Computed values

compound & space group & case & method & average outward movement of the atoms coordinating the defect site [Å] & maximum host-atom displacement [Å] \\
\hline
intermetallic W2Ru5Ir & I4/mmm & V_Ru^0 (next to 8 Ru and 4 W), periodic cell with 32 atoms & DFT (r2SCAN) & -0.021 & 0.024 \\